Lu1 Na1 Te2 (R-3m)
functional: r²SCAN
static dielectric constant: 14

Au2 In3 Sn1 (R3m)
functional: rev-vdW-DF2
remark: doubtful: it includes the strain energy of another functional's geometry
formation energy: -0.2 eV per atom

Hf1 Mg1 N2 (R-3m), -1% uniaxial strain parallel to [0001]
functional: GLLB-SC
theoretical smallest direct gap: 3.806 eV

BaZnH2O2At2 (Cm)
functional: HSE
lowest optical phonon at the zone centre (negative if imaginary): -145.1 cm⁻¹

Ga3 In1 P2 Sb2 (P3m1)
functional: GGA-PBEsol
elastic Debye temperature: 285.2 K

Ba3Mg2Cu2As4 (P-3m1)
functional: PET-MAD-S 1.6 (machine-learned potential)
volume: 26 Å³ per atom

Li6 Sn1 Zr1 (Amm2)
functional: r²SCAN+rVV10
volume: 20 Å³ per atom

Al1 Cu1 Ni1 Sc1 (F-43m)
functional: MACE-MPA-0 (machine-learned potential)
remark: without LO-TO splitting
highest zone-center phonon frequency: 268 cm⁻¹

As1 Ca4 Cl1 S1 Se1 (I-4m2)
functional: r²SCAN
remark: without LO-TO splitting
highest zone-center phonon frequency: 229 cm⁻¹

C2 S1 Zr3 (P6_3/mmc)
functional: GGA-PBEsol
elastic constant C33: 349.2 GPa
elastic constant C44: 151.8 GPa
Poisson's ratio (Hill average): 0.220
longitudinal speed of sound in a polycrystal: 7.641 km/s
transverse speed of sound in a polycrystal: 4.581 km/s
elastic Debye temperature: 621.6 K

Mg2 Pb1 Se4 Sn1 (Pmm2)
functional: SCAN+rVV10
hole mass (harmonic mean over directions): 0.303 m_e

BeZnPb2Sb3P (P1)
functional: HISS
theoretical band gap: 0.0 eV